Simulation summary

| Compound | System | Functional | Remark | Core-level W 4f7/2 binding energy (from the Fermi level, calibrated to one measured line) [eV] | Core-level W 4f7/2 binding-energy shift (relative to the substrate's own line) [eV] | Initial-state part of the W 4f7/2 shift (relative to the substrate's own line) [eV] | Final-state (screening) part of the W 4f7/2 shift (relative to the substrate's own line) [eV] |
|---|---|---|---|---|---|---|---|
| adsorbate-free W (110) facet | surface W atom (bonded to 10 W, and to Ti of the adsorbate; level with the adsorbate-free surface's top heavy atom; one of 2 alike) beside the adsorbed product of the step TiCl2* → TiCl* + Cl* (earlier: TiCl4 dissociates at its bond to Cl, then the fragment gives Cl to the face), adsorbate coverage of 0.88 per nm² | r²SCAN ΔSCF on r²SCAN+rVV10 geometries | its lab check passed, but had no case like this; the product may have lower forms | 30.89 | -0.50 | -0.45 | -0.05 |